DFT-r2SCAN run on MnGaO3 (P-1, #2) finished: bulk elastic modulus = 200 GPa
DFT-r2SCAN run on Sr2BiFeSb2O12 (P312, #149) finished: bulk elastic modulus = 100 GPa
DFT-r2SCAN run on Ta4MoC5 (P63/mmc, #194) finished: bulk elastic modulus = 341 GPa
DFT-r2SCAN run on Ti7Tl2B12 (P-6m2) finished: bulk elastic modulus = 193 GPa
DFT-r2SCAN run on ordered IrSn2Ge0.5Si0.5 (P21, #4) finished: bulk elastic modulus = 92 GPa
r2SCAN+rVV10 run on aluminum vanadate (AlVO4) (R-3, #148) finished: bulk elastic modulus = 64 GPa
DFT-r2SCAN run on V2Mo4O17 (P-1) finished: bulk elastic modulus = 94 GPa
DFT-r2SCAN run on cotunnite-type calcium fluoride finished: bulk elastic modulus = 85 GPa [experiment: bulk modulus 74 GPa (α-PbCl2 type, high-pressure phase, extrapolated to zero pressure)]
r2SCAN+U+rVV10 run on Ca3Ni2O6 (R-3c) finished: bulk elastic modulus = 145 GPa
DFT-r2SCAN run on Cr2GeO6 (P42/mnm, #136) finished: bulk elastic modulus = 257 GPa
r2SCAN+rVV10 run on PtTh2N2 (P-3m1, #164) finished: bulk elastic modulus = 132 GPa
DFT (LDA) run on RbBaZrNbO6 (F-43m, #216) finished: bulk elastic modulus = 186 GPa
r2SCAN+rVV10 run on NaBi3Se5 (C2/m, #12) finished: bulk elastic modulus = 38 GPa
DFT-r2SCAN run on Sr3Mg4ON4 (P2/m, #10) finished: bulk elastic modulus = 89 GPa
r2SCAN+rVV10 run on MgBeTe2 (Pca21, #29) finished: bulk elastic modulus = 48 GPa
r2SCAN+rVV10 run on cesium permanganate (CsMnO4) (Pnma, #62) finished: bulk elastic modulus = 21 GPa
r2SCAN+rVV10 run on Ra3SnSi3Se (C2/m) finished: bulk elastic modulus = 34 GPa
DFT-r2SCAN run on Ir3Si (I4/mcm, #140) finished: bulk elastic modulus = 321 GPa
DFT-r2SCAN run on KScS2 (R-3m, #166) finished: bulk elastic modulus = 54 GPa
DFT-r2SCAN run on Zr3Co4Si4 (Immm, #71) finished: bulk elastic modulus = 169 GPa
r2SCAN+rVV10 run on MoZn4In8Sn3Sb16 (P-4m2, #115) finished: bulk elastic modulus = 49 GPa
DFT-r2SCAN run on CaLa8Pd6 (R-3, #148) finished: bulk elastic modulus = 51 GPa
DFT-r2SCAN run on Cr3B5 (P-62m) finished: bulk elastic modulus = 299 GPa
DFT-r2SCAN run on ThZrO4 (P2/c, #13) finished: bulk elastic modulus = 165 GPa